| formula | space group | case | method | remark | result |
|---|---|---|---|---|---|
| Cs4CdIn2Cl12 | R-3m | in the unit cell of Cs4CdBi2Cl12 | rSCAN | - | me* 0.40 m0 |
| MoAg | Pmma | - | RPA@r²SCAN | - | ΔEf 0.51 eV per atom |
| BaIn2 | Imma | - | HISS | - | calculated E_gap 0.00 eV |
| Hf3AlAs | Cmcm | - | r²SCAN+SOC | doubtful: it includes the strain energy of another functional's geometry | ΔEf -0.51 eV per atom |
| Sn5Si4C | Imm2 | - | DFT (LDA) | - | density of states N(E) averaged over approximately EF ± 0.2 eV 0.216 states/eV per atom |
| ordered In0.5Sc0.5BN2 | I-42m | - | TASK | - | me* 0.59 m0 |
| HfV2SSe5 | P3m1 | in the unit cell of HfZr2SSe5 | DFT (LDA) | - | net magnetization 0.25 μ_B/atom |
| Ag4TeF2 | I4/mmm | - | rev-vdW-DF2 | - | ΔEf -0.41 eV per atom |
| PbZnS2O8 | P-3 | - | MACE-MPA-0 (machine-learned potential) | without LO-TO splitting | highest phonon wavenumber at q = 0 (without LO–TO splitting) 1080 cm⁻¹ |
| Na3GaTe4 | I-42m | - | PET-OMat-S (machine-learned potential) | doubtful: it relaxed to a cell whose proportions differ from the given one's by over 8% | mean atomic volume 40.0 Å3/atom |
| Sc2CuGe3 | P-6m2 | - | PET-OMAD-S (machine-learned potential) | - | G_Hill 21.08 GPa; Hill-averaged Young's modulus 57.83 GPa; ν (Hill average) 0.372; longitudinal wave speed cL in a polycrystal 4.120 km s⁻¹; transverse sound velocity vt of the polycrystalline aggregate 1.861 km s⁻¹; Debye temperature ΘD from the average sound velocity 243.5 K |
| K2MnFeC6N6 | Fm-3m | - | DFT (LDA) | - | net magnetization 0.31 μ_B/atom |
| Mg4IrPtAl2 | P-6m2 | (0001) in-plane biaxial strain of -2% | DFT-r2SCAN | - | length of lattice vector a 4.236 Å; lattice parameter c 8.797 Å; theoretical density 6.541 g/cm³; mean nearest-neighbor separation 2.638 Å; shortest bond length from Pt to its first coordination sphere 2.446 Å; longest Pt–neighbour distance in the first coordination sphere 2.446 Å |
| ordered SrMgZn0.5Hg1.5Si2 | Cm | in the unit cell of Sr2Mg2ZnCu3Si4 | DFT-r2SCAN | - | mean nearest-neighbor separation 2.569 Å; mean distance between the mercury site and the 7 closest atoms 2.700 Å |
| AlIn2N2P | P3m1 | +3.38% shear, axes [11-20] and [1-100] | DFT-r2SCAN | - | mean nearest-neighbor separation 2.094 Å; shortest bond length from Al to its first coordination sphere 1.860 Å; longest Al–neighbour distance in the first coordination sphere 2.167 Å |
| MoPd8 | I4/mmm | (001) in-plane biaxial strain of +0.75% | MEAM (force field) | - | E_strain 0.759 meV atom⁻¹; half-trace of the in-plane stress tensor (compression negative) 1.088 GPa |
| CaPbSn2Te4 | Imma | Imma order with 62% unlike pairs | DFT-r2SCAN | - | mean atomic volume 33.4 Å3/atom |
| Ca2CdPBi | Cmc21 | - | DFT-HSE06 | - | calculated minimum vertical band gap 0.763 eV; optical transition energy (median) 3.612 eV |
| Ru6Ga5P | Immm | - | PET-OMat-S (machine-learned potential) | - | B0 202 GPa |
| Cs2FeBrF6 | I4/mmm | spin-paired calculation | DFT-r2SCAN | - | ΔE relative to the FM-initialized calculation 2406 meV per Fe atom |
| L10 PtFe | - | (001) in-plane biaxial strain of -0.8% | MEAM (force field) | not the ground state | E_strain 1.170 meV atom⁻¹; half-trace of the in-plane stress tensor (compression negative) -1.806 GPa |
| Ca2Ag2ZrSe4S | Cm | - | DFT-PBEsol | - | ΔEf -1.20 eV per atom |
| CdSiN2 | P-6m2 | - | DFT (LDA) | - | density of states N(E) averaged over approximately EF ± 0.2 eV 0.410 states/eV per atom; mean carrier speed at the Fermi energy 4.300 10⁵ m/s |
| Mn2Fe2PtNi3 | C2/m | - | DFT-PBEsol | - | mean atomic volume 11.6 Å3/atom |